Simulation summary

With transition-state theory on optB88-vdW//r2SCAN+rVV10, we obtain for the reaction O-H* + Hf(OtBu)4 → O-Hf(OtBu)3* + tBuOH (Hf(OtBu)4 = tetrakis(tert-butoxo)hafnium) at a full inhibitor layer of butylphosphonic acid (bound by BuPO3H2 + OH* → PC4H10O3* + H2O; 3.3 per nm²), less one molecule per cell, on amorphous HfO2 with 6.7 OH per nm² (1.19 nm² cell, gas at 10 Pa) (remark: not checked against measurements; a surface atom is drawn up, over an unknown barrier; one patch of a glass that a learned potential made; the separated products may be too high; with estimated vibrations) an Arrhenius activation energy for product desorption into the gas phase at 250 °C of 1.03 eV and a lg(k_des/s⁻¹) for gaseous product desorption, T = 250 °C of 9.2.
Calculations on the reaction [C5H9O2]* + Ru(tmm)(CO)3 → [C5H9O2]Ru(tmm)(CO)2* + CO (Ru(tmm)(CO)3 = tricarbonyl(trimethylenemethane)ruthenium) at a full inhibitor layer of pivalic acid (bound by tBuCOOH + OH* → C5H9O2* + H2O; 2.8 per nm²), less one molecule per cell, on amorphous SiO2 surface with an OH density of 4.1 nm⁻² (1.45 nm² supercell, gas pressure 10 Pa) with transition-state theory on optB88-vdW//r2SCAN+rVV10 (remark: not checked against measurements; one patch of a glass that a learned potential made; the slab has a lower form; with estimated vibrations) yield an Arrhenius activation energy for product desorption into the gas phase at 250 °C of 0.25 eV and a lg(k_des/s⁻¹) for gaseous product desorption, T = 250 °C of 12.7.